Calculated properties

We ran PBEsol ΔSCF on r2SCAN+rVV10 geometries on a surface Ti atom (bonded to 5 N, and to Ga of the adsorbate; level with the adsorbate-free surface's top heavy atom) beside the adsorbed product of the step GaMe3 → GaMe2* + Me* on bare TiN (100) substrate (adsorption density 0.86 nm⁻²) (remark: its lab check passed, but had no case like this; the program warned about the relaxation's electronic state; the product may have lower forms) and found that its E_B(Ti 2p3/2) − E_B(substrate Ti 2p3/2) is -0.06 eV.

When a surface Ti atom (bonded to 5 O, and to O of the adsorbate; 1.5 Å below the adsorbate-free surface's top heavy atom) beside intact adsorbed BuPO3H2 on hydroxylated anatase TiO2(001), with 4.7 terminal OH per nm² (coverage 0.78 per nm²) is calculated with r2SCAN ΔSCF on r2SCAN+rVV10 geometries (remark: its lab check passed, but had no case like this; the real surface's full reconstruction is left out; less sure for a transition metal in a compound), the E_B(Ti 2p3/2) − E_B(substrate Ti 2p3/2) is 0.14 eV, the initial-state Ti 2p3/2 chemical shift referenced to the substrate signal is 0.03 eV and the Ti 2p3/2 XPS shift due to final-state effects, measured from the substrate's own peak is 0.11 eV.

We ran RPBE ΔSCF on r2SCAN+rVV10 geometries on a surface Ti atom (bonded to 7 Si, and to S of the adsorbate; 0.1 Å below the adsorbate-free surface's top heavy atom) beside adsorbed atomic S on pristine C54 TiSi2(001) (adsorption density 0.64 nm⁻²) (remark: its lab check passed, but had no case like this; the thin slab distorts; the surface is metastable, as it has a lower form) and found that its E_B(Ti 2p3/2) − E_B(substrate Ti 2p3/2) is 0.47 eV.